Computed values

Q: What does r2SCAN meta-GGA give for the (001) surface of TlI3 (space group Pnma) (14.4 Å film)?
A: The calculated smallest direct gap is 2.003 eV.

Q: What does r2SCAN+rVV10 give for Be$_3$HgTe$_4$ (space group P$\bar{4}$3m)?
A: The calculated band gap is 1.28 eV.

Task: estimate the r2SCAN+D3(BJ) result for N incorporated on the O sublattice (next to 2 Ta) in Ba$_3$O$_9$Ta$_2$Ti (space group P$\bar{3}$m1) (1-in-27 replacement).
Answer: density of states within about 0.4 eV of the Fermi level 0.230 states/eV per atom

Task: estimate the optB86b-vdW result for Ni substituting for Rh in Mg5RhAg (space group P4/mmm) (1 in 4).
Answer: density of states within about 0.4 eV of the Fermi level 0.426 states/eV per atom

Task: estimate the rVV10 result for ordered ZnTe$_{0.375}$Se$_{0.625}$ (space group Cm).
Answer: bulk modulus 28 GPa

Task: estimate the PET-MAD-S 1.6 (machine-learned potential) result for BiIrP (space group P2$_1$/c).
Answer: volume 20.0 Å³/atom

Task: estimate the PBEsol+DMFT result for the (010) Co$_2$O$_7$V$_2$ surface (space group C2/m) (film thickness 4.2 Å).
Answer: largest lasting moment of a d shell in the paramagnet 2.847 μB and largest instantaneous moment of a d shell 2.878 μB

Q: What does r2SCAN+rVV10 give for a neutral Sb vacancy in BaFe$_4$Sb$_{12}$ (space group Im$\bar{3}$) (34-atom supercell, referenced to the pure elements) (remark: doubtful)?
A: The formation energy is 2.22 eV.

Task: estimate the HSE06 hybrid DFT result for neutral H at an interstitial site in AlHf$_9$In$_2$ (space group P4/mmm) (24-atom supercell, referenced to the pure elements) (remark: doubtful: it includes the strain energy of another functional's geometry).
Answer: formation energy -0.76 eV

Task: estimate the DFT (PBEsol) result for Li2MgSnS4 (space group Pc).
Answer: formation energy -1.07 eV/atom

Task: estimate the r2SCAN meta-GGA result for the (110) FePt$_4$ surface (space group I4/m) (film thickness 8.7 Å).
Answer: net magnetic moment 1.01 μB/atom

Task: estimate the r2SCAN meta-GGA result for Ga$_2$Ru$_3$V$_3$ (space group R3m).
Answer: density of states within about 0.2 eV of the Fermi level 0.555 states/eV per atom

Q: What does r2SCAN meta-GGA give for a neutral Ta vacancy in Ta3V3Rh2 (space group R32) (32-atom cell, from the pure elements)?
A: The formation energy is 3.75 eV.

Task: estimate the r2SCAN+D3(BJ)-ATM+SOC result for Bi$_2$La$_3$Te (space group Immm) (remark: doubtful: it includes the strain energy of another functional's geometry).
Answer: formation energy -1.50 eV/atom

Task: estimate the r2SCAN+rVV10 result for neutral Al on the Rh site in Al$_4$CoRhRu$_2$ (space group R$\bar{3}$m) (32-atom supercell, referenced to the pure elements) (remark: doubtful: it includes the strain energy of another functional's geometry).
Answer: formation energy 1.75 eV

Task: estimate the SG4 result for Sb incorporated on the Si sublattice (site 3 of 5) in GeSi$_5$Sn$_6$ (space group Pm) (1-in-10 replacement).
Answer: density of states within about 0.4 eV of the Fermi level 0.175 states/eV per atom

Q: What does HSE06 hybrid DFT give for neutral interstitial Mn in CaMnOS (space group Cmc2$_1$) (periodic cell with 32 atoms) (remark: not the ground state)?
A: The largest shift of a host atom is 1.367 Å.

Task: estimate the HSE06+D3(BJ) result for a sheet of Bi5SbSe3Te6 (space group Cm) (2 layers) (remark: doubtful).
Answer: ionization energy 5.63 eV

Task: estimate the HSE06 hybrid DFT result for CsTl2NbTe4 (space group I-42m).
Answer: calculated band gap 2.29 eV

Task: estimate the TM result for the (11-20) surface of ZrAuIn (space group P63mc) (6.9 Å film).
Answer: density of states within about 0.2 eV of the Fermi level 0.973 states/eV per atom

Q: What does AM05 give for Zn incorporated on the Cd sublattice (site 2 of 2) in As$_3$Ba$_2$Cd$_2$ (space group C2/m) (1-in-12 replacement) (remark: doubtful: it includes the strain energy of another functional's geometry)?
A: The substitution energy is 0.05 eV.

Task: estimate the DFT (PBEsol) result for a neutral Ga vacancy (site 1 of 2) in Ga$_4$O$_7$Sr (space group Pmn2$_1$) (periodic cell with 48 atoms).
Answer: net spin moment of the cell 1 μB and largest spin moment on one atom 0.445 μB

Q: What does r2SCAN+SOC give for PtSr$_2$Zn (space group P2$_1$/m)?
A: The density of states within about 0.2 eV of the Fermi level is 0.519 states/eV per atom.

Task: estimate the SevenNet-0 (machine-learned potential) result for ordered CuI$_{0.25}$Cl$_{0.75}$ (space group P$\bar{4}$3m).
Answer: bulk modulus 54 GPa